r²SCAN predicts that an O atom (bonded to 2 In and 1 Zn; 3.18 Å from the defect) at an O vacancy holding one H (charge -1; as H on metal; the missing O was bonded to 1 In, 1 Ga and 1 Zn; nearest metals Zn at 1.6 Å, Ga at 2.0 Å, In at 2.5 Å, Ga at 3.2 Å and Zn at 3.7 Å) in low-density amorphous InGaZnO4 (4.75 g/cm³) (remark: not checked against measurements; a learned potential made the glass; metals trap two of the electrons, and in HSE06 such forms are almost never as stable as charge +1; without the cell's charged background, about 0.2 eV higher per unit of positive charge; with the core hole its sign may differ) has an initial-state contribution to the O 1s binding energy shift from the average over O atoms in the defect-free film of -0.64 eV and an initial-state O 1s core-level binding energy shift relative to the same atom in the defect-free structure of -0.35 eV.